| formula | symmetry | functional | volume [Å³ per atom] |
|---|---|---|---|
| LuMgPdPt | F-43m | r2SCAN meta-GGA | 17.9 |